Calculated properties

W3S4Se2, sheet, +1.2% biaxial strain in its plane; HSE06@PBE; calculated VBM–CBM gap: 2.02 eV